DFT results

BaPbF4 in P4/nmm | PBE+D3(BJ) | enthalpy of formation: -3.13 eV atom⁻¹
CaCdPb in #189, fixed CaCdSn cell | DFT (LDA) | average DOS within approximately ±0.2 eV of the Fermi level: 0.170 states/eV per atom